Simulation summary

Q: What does HSE06 (partly with r2SCAN force constants) + T-matrix give for C_Al in cubic aluminium phosphide (charge state +1) (remark: not checked against measurements; the defect's scattering is probably a little low; a charged defect's resonance can depend on the cell's size)?
A: The lowest resonance frequency of phonon scattering from scattering phase shifts, sharp and broad resonances alike is 6.6 THz.

Task: estimate the r2SCAN+rVV10 result for ZrCl4 on AlN(0001) with 0.75 F per top Al atom (intact molecule, surface coverage 1.00 nm^-2) (remark: the slab has an unscreened polarization field; a bond of the surface opens).
Answer: deformation energy of the surface 1.62 eV, deformation energy of the adsorbate 1.31 eV, interaction energy of the deformed adsorbate and surface -6.38 eV, change in nonlocal dispersion energy on adsorption -0.50 eV, zero-point vibrational energy difference upon adsorption 0.04 eV and highest harmonic vibrational frequency of the adsorbate 428 1/cm

Task: estimate the binary-encounter-Bethe (BEB) theory on G0W0 levels//ωB97X-D3(BJ) result for gaseous InCpCl2 (name: dichloro(cyclopentadienyl)indium) (remark: not checked against measurements).
Answer: kiz (Maxwellian, Te = 2 eV) 6.6e-16 m³/s, kiz (Maxwellian, Te = 3 eV) 5.2e-15 m³/s, kiz (Maxwellian, Te = 5 eV) 3.2e-14 m³/s and kiz (Maxwellian, Te = 10 eV) 1.6e-13 m³/s

Q: What does r2SCAN on HSE06 geometries give for Hg on Si's site in 4H-SiC (P63mc) (4H polytype, charge -1, spin 1/2, on the hexagonal site of Si, about C1 symmetry, nucleus: C with 4 Si at 1.87 to 1.89 Å, 6.41 Å from the atom with the most spin) (remark: in a test radical the isotropic part was over 25% off the all-electron value)?
A: The A_iso(¹³C) is 14.0 MHz and the axial component b of the carbon-13 hyperfine tensor (A∥ = a + 2b) is 6.45 MHz.

Task: estimate the r2SCAN with HSE06 band edges result for Ir_Al in YAG (yttrium aluminum garnet) (Wyckoff 16a site with 6 O neighbours, mean distance 1.92 Å, chemical potentials set to the elemental phases) (remark: not checked against measurements).
Answer: defect formation energy at mid-gap 7.35 eV and preferred defect charge q with the electron chemical potential at mid-gap 0.00 e

Q: What does r2SCAN ΔSCF on r2SCAN+rVV10 geometries give for a Nb atom (in F3Nb; bonded to 3 F, and to 3 O of the surface) of the adsorbed product of the step O-H* + O-NbF4* → (O)2NbF3* + HF (earlier: NbF5 monomer binds at O-H and loses F as HF) on amorphous SiO2 with 4.1 OH groups/nm² (coverage = 0.69/nm2) (remark: not checked against measurements; one small patch, and a learned potential made the glass; the surface is metastable, as it has a lower form; the product may have lower forms; less sure, as electrons probably drifted into a level that the hole pulls down; less sure for a transition metal in a compound)?
A: The Nb 3d5/2 BE shift from Nb with 5 bonded F neighbors in NbF5 vapor is -2.31 eV and the Nb 3d5/2 core-level shift minus its initial-state part, relative to Nb bonded to 5 F in gas-phase NbF5 is -1.56 eV.

Task: estimate the DFT-r2SCAN result for Mo diffusing by the vacancy mechanism in titanium trialuminide (I4/mmm) (from substitutional Mo on the Al sublattice plus an Al vacancy, the most stable pair having Mo on an Ti site) (remark: this method missed its lab check; a lower, disordered structure isn't counted; an upper bound).
Answer: activation energy of diffusion at a fixed vacancy concentration 1.06 eV

Task: estimate the DFT-r2SCAN result for Mo on Zn's site in Zn4SeS3 (P-43m) (an ordered alloy).
Answer: closest molybdenum–sulfur distance, charge state -1 2.50 angstrom and Mo off-site displacement, q = -1 0.45 angstrom